DFT results

bare (100)-oriented silicon surface with asymmetric dimers in a primitive (2×2) pattern, surface Si atom (bonded to 3 Si, and to Ta of the adsorbate; 0.2 Å below the adsorbate-free surface's top heavy atom) beside reacted Ta(NtBu)(NEt2)3 (split into C12H29N3Ta (on Si) and C4H10N (on Si)), areal coverage of 0.42 per square nanometer by r2SCAN+rVV10 (remark: other products may be lower) -> shortest Si–Si bond length 2.36 Å, longest Si-Si bond distance 2.51 Å, Si–Ta bond length to the adsorbate 2.53 Å